Computed values

At the rev-vdW-DF2 on r2SCAN+rVV10 geometries level, the reaction Si-Si + HCl → Si-Cl + H-Si of one molecule with one Si-Si bond in Si-rich hydrogenated amorphous silicon nitride (a-SiN:H, 13 at.% H, Si52N56H16 supercell) (attack on Si bonded to 2 N and 2 Si at one representative 2.28 Å bond, displacing Si bonded to 2 N and 2 Si at 86°, 102° and 119° to the breaking bond) (remark: the same calculation in r2SCAN+rVV10 missed its lab check on reaction energies; the glass is a bond-switching model; other bonds change too; the attacked bond doesn't fully break) shows a reaction energy (from the free gas and the empty glass, negative if favourable) of 0.76 eV. At the DFT-LDA level, Sc,Mo co-doped antipolar orthorhombic Pbca HfO2 with 6.25% Sc and 3.12% Mo on the cation sites (zero external stress, random alloy modelled by one Hf29Sc2MoO64 SQS) (remark: not checked against measurements) shows a shortest edge of the pseudocubic cell of 4.939 Å, a middle edge of the pseudocubic cell of 4.995 Å and a longest edge of the pseudocubic cell of 5.168 Å. According to HSE06 on r2SCAN geometries, an O atom (bonded to 2 In and 1 Ga; 2.79 Å from the defect) at interstitial H (charge +1; as a hydroxyl; nearest metals Ga at 2.4 Å, Ga at 2.5 Å, Ga at 2.9 Å, Ga at 2.9 Å and In at 3.4 Å) in amorphous 2:3:1 indium-gallium-zinc oxide (remark: such values missed their lab check; a learned potential made the glass) has a quadrupole coupling C_Q of ¹⁷O of 4.88 MHz. According to r²SCAN, Ge at an Ni site in a-Ni55W45 (average over sites) (remark: this method missed its lab check; a learned potential made the glass; only 2 sites gave a value; sites were chosen for an easy hop of the host's atom) has an activation energy of the vacancy hop relative to Ni's own (barrier difference less binding) of -0.23 eV. According to ωB97M-V//ωB97X-D3(BJ), the protolytic elimination of HCl from Mo(CH3O)Cl4 + CH3OH to form Mo(CH3O)2Cl3 in the gas phase (remark: this method missed its lab check on transition metals' reaction enthalpies) has a reaction enthalpy at 298 K of -28.1 kJ/mol, a Gibbs energy of reaction at 100 °C and 1 bar of -17.5 kJ/mol, a Gibbs energy of reaction at 200 °C and 1 bar of -14.6 kJ/mol, a Gibbs energy of reaction at 300 °C and 1 bar of -11.8 kJ/mol and a Gibbs energy of reaction at 400 °C and 1 bar of -9.1 kJ/mol. According to HSE, a Ga vacancy near the interface of Al2SiO5 on GaN(0001) (1.5 Å into the GaN from interface 2, the N face, (000-1), of GaN against Al2SiO5, at a site bonded to 4 N) (remark: one site in one model; this method missed its lab check) has an isotropic N-14 hyperfine coupling of the atom with the most spin (charge state -1) of 17.2 MHz. According to HSE, a chlorine–iron defect pair (Cl_O–Fe_Ga) in β-Ga2O3 (charge +1, spin 5/2, on the O site with 3 Ga at a mean 1.91 Å and the Ga site with 6 O at a mean 2.00 Å, about C1 symmetry, nucleus: O with 3 Ga at 1.88 to 2.09 Å and 1 Fe at 2.06 Å, 2.06 Å from the atom with the most spin) has a principal ¹⁷O hyperfine value (smallest in size) of -7.16 MHz, a principal ¹⁷O hyperfine value (middle in size) of -7.34 MHz, a principal ¹⁷O hyperfine value (largest in size) of -16.4 MHz and a core-polarization part of the isotropic ¹⁷O hyperfine coupling of 2.42 MHz. According to r²SCAN, N at a vacancy of Au near Au on Al's site in AuAl2 (Fm-3m) has a relaxation volume (192-site supercell) of -8.6 Å³, a distance from the defect atom to the nearest Al atom of 1.87 Å and a Bader charge of the N defect atom of -2.48 e. According to DD-r2SCAN, a silicon–vacancy defect pair (Si_Hf–Vac_O) in monoclinic HfO2 (P2_1/c, monoclinic) (3-coordinate O site, mean O–Hf bond length 2.08 Å, spin-only moments 1 μB (charge +1) and 0 μB (charge 0), charge 0 in a higher-lying local minimum) (remark: one charge is never the lowest (negative U); the host also self-traps holes; such values missed their lab check) has an emission width at 0 K (hole capture at charge 0) of 0.58 eV. At the HSE06-D3(BJ) level, the band of the umbrella of CH3 bonded to N (mixed with the antisymmetric deformation of CH3 bonded to N; 7 modes per cell) at the reacting site after the step Hf(NMe2)4 → Hf(NMe2)3* + NMe2* on pristine AlN(10-10) (computational cell 0.9 nm² in area) (remark: the product may have lower forms) shows a harmonic wavenumber (intensity-weighted mean) of 1437 cm-1. At the DD-RSH-CAM level, a substitutional beryllium impurity at the lithium site in ferroelectric LiTaO3 (remark: this method missed its lab check) shows a transition level above valence band (+1/0) of 5.96 eV and a transition level below conduction band (+1/0) of 0.58 eV. At the ωB97M-V/SMD//B3LYP-D4 level, the second intermediate in the aqueous cleavage of the Si-Si bond of SiF3-Si(SiH3)(GeH3)2 (a cluster model of SiGe) by HF2⁻ (3 further explicit waters, etchant at 1 mol/L, associative path; at this point: adduct) shows a Si-Si Wiberg bond order (bond to the leaving group) of 0.74, an intrinsic atomic orbital charge on the central Si of 1.75 e and an intrinsic atomic orbital charge on the leaving Si of -0.18 e.